Computed values

When a substitutional aluminum impurity at the gallium site neighboring the oxygen vacancy in monoclinic IGZO (InGaZnO4) (No. 10) (Ga and Zn ordered in rows, charge +2, on the O site with 1 Ga at 1.94 Å and 3 In at 2.21 to 2.23 Å, atom: Al with 4 O at 1.73 to 1.81 Å, part of the defect) is calculated with HSE06 ΔSCF on r2SCAN geometries (remark: such values missed their lab check, which had only other elements), the Al 2p core-level shift with respect to Al_Ga in the 0 charge state is 0.39 eV.
We ran HSE06 on r2SCAN geometries (VASP) on gallium at a substitutional germanium site at the extrinsic stacking fault on the (111) plane in cubic germanium (Ge) (No. 227) (charge q = -1, vs. the same site in the bulk crystal) (remark: not checked against measurements) and found that its E_site at d = 1.2 Å from the fault center (cubic layer) is 0.018 eV, its segregation energy in a hexagonally stacked layer 2.0 Å from the fault centre is 0.013 eV and its segregation energy in a hexagonally stacked layer 4.5 Å from the fault centre is 0.009 eV.